Computed values

- La3Pt2AuIn3 (space group P-62m): SevenNet-l3i5 (machine-learned potential) enthalpy of formation -0.94 eV/atom
- RbAgSiF6 (space group P312): LDA wavenumber of the lowest-lying optical phonon at the Brillouin zone centre (negative if imaginary) -42.00 cm-1
- Ba3Sr2CdO6 (space group C2): MACE-MPA-0+D3(BJ) (machine-learned potential) wavenumber of the lowest-lying optical phonon at the Brillouin zone centre (negative if imaginary) 66.42 cm-1
- Nb2SC MAX phase: MS2 DOS within ~0.2 eV of E_F 0.401 states/eV per atom
- CsCaSbCl6 (space group P312): r2SCAN onset of the high-absorption region (α ≥ 10/μm) 3.922 eV, 589 nm reflectivity 9.164 %, refractive index n (λ = 589 nm) 1.868, Im(ñ) at 589 nm 0.000, refractive index n (λ = 193 nm) 1.826, Im(ñ) at 193 nm 1.975
- SrNiSeO6 (space group P312), cell parameters taken from SrNiTeO6: r2SCAN K_0 84 GPa
- Sr3Mo2Se7 (space group I4/mmm): PBEsol enthalpy of formation -0.95 eV/atom
- CsK2InBr4 (space group I4/mmm), pressure: 4 GPa: LDA electron effective mass m* 0.39 m₀